Computed values

## K2ScBiTe4 (space group P2/m), Cl substituting for Te (next to 2 Bi, 3 K and 1 Sc), 1 in 16
HSE06 hybrid DFT results
computed maximum gap around the Fermi energy: 1.667 eV
computed energy gap between occupied and unoccupied states: 0.000 eV

## AlCu2Co (space group C2/m, monoclinic)
r2SCAN+rVV10 results
remark: doubtful: it includes the strain energy of another functional's geometry
formation enthalpy: -0.09 eV atom⁻¹

## Cd2OSe(110) slab (space group I-42d, tetragonal), t_film = 3.9 Å
HSE06 hybrid DFT results
mean nearest-neighbour (NN) spacing: 2.207 angstrom
slab thickness between the outermost nuclei: 3.162 angstrom
min. internuclear distance: 2.090 angstrom

## W2Nb3Ta3C4 (space group P3m1, trigonal), V(Ta)⁰ defect (site 2 of 3), 48-atom supercell, referenced to the pure elements
r2SCAN+SOC results
remark: doubtful: it includes the strain energy of another functional's geometry
energy of formation: 4.52 eV

## Al3Ga3InN7 (space group R3m, rhombohedral), V(Ga)⁰ defect (site 2 of 3), 42-site supercell
HSE06 hybrid DFT results
remark: doubtful
computed maximum gap around the Fermi energy: 0.646 eV

## Zn4S2SeTe (space group I-4, tetragonal), Sb(Se) defect, site fraction 1/5
GAM results
net μ_spin per cell: 0.996 Bohr magnetons
maximum atom-resolved spin moment: 0.210 Bohr magnetons

## Ga3Rh4Hf (space group P4/mmm, tetragonal)
SOGGA results
average DOS within approximately ±0.4 eV of the Fermi level: 0.370 states/eV per atom

## GaNiY(010) slab (space group Pnma, orthorhombic), t_film = 4.2 Å
HSE12 results
remark: doubtful: it includes the strain energy of another functional's geometry
surface energy per unit area: 1.43 J/m²